Simulation summary

- BH2/Mo(321) adsorption system: rev-vdW-DF2 (remark: this method missed its lab check) formation energy relative to BH3(g) and H2(g) -2.75 eV
- atomic Si adsorbed on Si-terminated TaSi2(10-12): optB88-vdW//rev-vdW-DF2 (remark: the same calculation in rev-vdW-DF2 missed its lab check) formation energy relative to SiH4(g) and H2(g) -0.26 eV
- CHCHC(C(C)(CH))CHCHC adsorbed on Ru(10-11): RPBE//rev-vdW-DF2 (remark: the same calculation in rev-vdW-DF2 missed its lab check) formation energy relative to CH4(g) and H2(g) 11.14 eV
- CH2NCH on Ni-terminated delta-Ni2Si(100) (axes b < a < c): RPBE//rev-vdW-DF2 (remark: the same calculation in rev-vdW-DF2 missed its lab check) energy of formation from CH4(g), NH3(g) and H2(g) 3.76 eV
- single N2 molecule in an interstitial position in amorphous InGaZnO4 cooled from the melt at 270 K/ps, vs. gas-phase N2, Fermi level set to the CB edge, site by a void, relaxed structure for q = 0: N2 molecule, r(N–Zn) = 2.41 Å at one end, no N–metal bond at the other: r2SCAN (remark: a learned potential made the glass; not checked against measurements; without dispersion; one site in one model; includes a lasting rearrangement of the glass) charged-state formation energy (q = 0) 1.12 eV
- interstitial O in amorphous In-Ga-Zn-O with an In:Ga:Zn atomic ratio of 3:1:2, site whose relaxed geometry at charge 0 is a peroxide anion, neighbors In at 2.15 and 2.17 Å for one O, Zn at 2.00 Å and In at 2.26 Å for its partner, EF at the bottom of the conduction band, ½O2 as reference: r2SCAN (remark: a learned potential made the glass; not checked against measurements, and a related check on crystals missed; a single hole may be bound too weakly; one site in one model) charged-state formation energy (q = -1) 0.32 eV
- O interstitial in amorphous Ga-Zn-O (Ga:Zn = 5:1), site relaxing to a peroxide at q = 0, d(O–Ga) = 1.93, 1.95 Å on the first O and 2.02, 2.04 Å on the second, EF = E_CBM, μ_O = ½E(O2): HSE06 (remark: a learned potential made the glass; not checked against measurements, and a related check on crystals missed; a single hole may be bound too weakly; one site in one model; includes a lasting rearrangement of the glass) charged-state formation energy (q = -1) -0.54 eV
- H_i near the a-Al2O3/a-InGa3Zn2O8 interface, z = 4.1 Å into a-Al2O3 (z = 0 at interface 2), nearest bonded atoms 1 O at q = +1 and 2 Al at q = -1, εF = ε_VBM of a-InGa3Zn2O8, μ set by molecular H2: r2SCAN (remark: one site in one model; not checked against measurements) ΔHf (q = +1) -1.93 eV
- atomic Mo adsorbed on Mo/N-terminated β-Mo2N(001): rev-vdW-DF2 (remark: this method missed its lab check) formation energy referenced to solid Mo 2.04 eV
- CHOH/Pt(111) adsorption system: r2SCAN+rVV10//rev-vdW-DF2 (remark: the same calculation in rev-vdW-DF2 missed its lab check) energy of formation from CH4(g), H2O(g) and H2(g) 1.00 eV
- BHOH/W(110) adsorption system: r2SCAN+rVV10//rev-vdW-DF2 (remark: the same calculation in rev-vdW-DF2 missed its lab check) energy of formation from BH3(g), H2O(g) and H2(g) -3.41 eV
- interstitial H near the interface of amorphous SiO2 on amorphous InGaZnO4, 6.0 Å into the amorphous SiO2 from interface 2, bonded to 1 O at charge +1, bonded to 1 Si at charge -1, Fermi level at the VBM of amorphous InGaZnO4, against H2 molecules: HSE06 (remark: one site in one model; its depth differs with its charge; not checked against measurements) ΔHf (q = +1) -3.85 eV, ΔHf (q = -1) 5.45 eV
- CH3C(C)CH3 adsorbed on Rh(111): RPBE//rev-vdW-DF2 (remark: the same calculation in rev-vdW-DF2 missed its lab check) formation energy relative to CH4(g) and H2(g) 3.81 eV
- SiHCl2(ads) on CoSi2(111) with Si termination: optB88-vdW//rev-vdW-DF2 (remark: the same calculation in rev-vdW-DF2 missed its lab check) energy of formation from HCl(g), SiH4(g) and H2(g) -2.65 eV
- CHC adsorbate on a Ni/Si-terminated NiSi(010) slab (bulk axes b < a < c): RPBE//rev-vdW-DF2 (remark: the same calculation in rev-vdW-DF2 missed its lab check) formation energy relative to CH4(g) and H2(g) 3.46 eV
- NH2 on NH/Ir(211) at a precoverage of 9.1 NH/nm², 1.09 nm² surface supercell: RPBE//rev-vdW-DF2 (remark: the same calculation in rev-vdW-DF2 missed its lab check on clean surfaces; the layer rearranges into a higher form than its reference, and a lower one may exist) formation energy relative to NH3(g) and H2(g) 0.50 eV, adsorption energy penalty vs. the clean surface (positive = weaker binding) 1.33 eV
- F-doped amorphous In-Zn-O (one F_O, In:Zn = 2:1), mean across sites, EF at CBM, reservoirs ½F2 and ½O2: HSE06 (remark: a learned potential made the glass; not checked against measurements; only 8 of 16 sites gave a value; the sites that gave a value needn't be typical; some sites trap no further electrons; some of its traps are shallow in r2SCAN, and may ionise in a larger cell) charged-state formation energy (q = -1) 0.67 eV
- N on O's site in amorphous Ga-Zn oxide (Ga:Zn = 1:5), at an O site originally bonded to Ga at 1.87 Å, Zn at 2.02 Å, Zn at 2.03 Å, Zn at 2.12 Å, Fermi level at the conduction band minimum, against ½N2 and ½O2: HSE06 (remark: a learned potential made the glass; not checked against measurements, and a related check on crystals missed; one site in one model) charged-state formation energy (q = +1) 6.09 eV, charged-state formation energy (q = -1) 3.70 eV
- Al(CH3CH(CH2)CH3)(iPr-amd) adsorbed on Al-terminated θ-CuAl2(001), iPr-amd: N,N'-diisopropylacetamidinate: optB88-vdW//rev-vdW-DF2 (remark: the same calculation in rev-vdW-DF2 missed its lab check) formation energy (reference phases: Al(s), CH4(g), NH3(g), H2(g)) 6.28 eV
- CCHCHCC on Al/Ni-terminated NiAl(110): r2SCAN+rVV10//rev-vdW-DF2 (remark: the same calculation in rev-vdW-DF2 missed its lab check) formation energy relative to CH4(g) and H2(g) 8.07 eV
- N2 as a molecular interstitial in an amorphous oxide with cation composition In:Zn = 1:5, at a site beside a void where it rests at charge 0 as an N2 molecule, with N bonded to Zn at 2.33 Å, Zn at 2.47 Å, and N bonded to Zn at 2.40 Å, Zn at 2.45 Å, Fermi level at the conduction band minimum, against N2 gas: r2SCAN (remark: a learned potential made the glass; not checked against measurements; without dispersion; one site in one model) charged-state formation energy (q = 0) 2.06 eV
- Al(CH3)2 on Al-terminated γ-TiAl(110): optB88-vdW//rev-vdW-DF2 (remark: the same calculation in rev-vdW-DF2 missed its lab check; some starts fell apart, so it may be short-lived) formation energy referenced to solid Al and gas-phase CH4 and H2 0.42 eV
- MoF(ads) on Mo3Si(110) with Si termination: rev-vdW-DF2 (remark: this method missed its lab check) formation energy referenced to solid Mo and gas-phase HF and H2 -0.47 eV
- CH2CH(ads) on Al3Ti(110) with Al termination: optB88-vdW//rev-vdW-DF2 (remark: the same calculation in rev-vdW-DF2 missed its lab check) formation energy relative to CH4(g) and H2(g) 2.12 eV
- CH3CO/Co(0001) adsorption system: rev-vdW-DF2 (remark: this method missed its lab check) energy of formation from CH4(g), H2O(g) and H2(g) 1.74 eV
- CH2CH2CH2CH2CH ring adsorbed on the silicon-terminated (210) face of TiSi (axes ordered b < c < a): RPBE//rev-vdW-DF2 (remark: the same calculation in rev-vdW-DF2 missed its lab check) formation energy relative to CH4(g) and H2(g) 5.16 eV
- F interstitial in amorphous In-Zn-O (In:Zn = 1:1), fluoride site in the -1 state, F–cation distances 2.04 Å (Zn), 2.09 Å (Zn), 2.16 Å (In), EF at the CB edge, w.r.t. ½F2: r2SCAN (remark: a learned potential made the glass; not checked against measurements; one site in one model; includes a lasting rearrangement of the glass) charged-state formation energy (q = -1) -3.06 eV
- N-doped amorphous In-Zn-O (one N_O, In:Zn = 5:1), in place of an O atom that was bonded to Zn at 1.97 and 2.01 Å and In at 2.16 and 2.18 Å, Fermi level at the bottom of the conduction band, with 1/2 N2 and 1/2 O2 as references: HSE06 (relaxed in HSE06) (remark: a learned potential made the glass; not checked against measurements, and a related check on crystals missed; one site in one model) charged-state formation energy (q = +1) 5.04 eV, charged-state formation energy (q = 0) 4.93 eV, charged-state formation energy (q = -1) 4.37 eV
- SiHOH adsorbed on Ru/Si-terminated CsCl-type RuSi(110): RPBE//rev-vdW-DF2 (remark: the same calculation in rev-vdW-DF2 missed its lab check) energy of formation from H2O(g), SiH4(g) and H2(g) -1.06 eV